## AgGaS2(101) [I-42d]/InGaP2(100) [P-4m2] [zincblende (110)]
r²SCAN+rVV10 results
work of separation W_sep: 0.731 J/m2
shortest nearest-neighbor distance across the interface: 2.40 angstrom
interface dipole Δ: 0.195 eV